Calculated properties

formula  case  functional  remark  result
reaction Ru(tmm)(CO)3* → Ru(tmm)(CO)2* + CO* on Al-terminated RuAl(100) precovered with 14.9 Al per nm²  1.61 nm² cell, tmm: trimethylenemethane  rev-vdW-DF2  the saddle has no imaginary mode on a rigid slab; the surface itself rearranges; the layer is metastable  d(Ru–C) at the transition state for the bond being cleaved 3.15 Å; net Bader charge of the adsorbate at the transition state -7.47 e; zero-point vibrational energy correction to the forward reaction barrier -0.03 eV
reaction Ru(Me-amd)2(CO)2* → Ru(Me-amd)2(CO)* + CO* on Ru(10-15) precovered with 1.8 Me-amd per nm²  1.69 nm² cell, Me-amd: N,N'-dimethylacetamidinate  rev-vdW-DF2  -  d(Ru–C) at the transition state for the bond being cleaved 3.17 Å; magnitude of the TS imaginary frequency with the slab atoms held fixed 136 1/cm; net Bader charge of the adsorbate at the transition state -1.37 e; zero-point vibrational energy correction to the forward reaction barrier -0.06 eV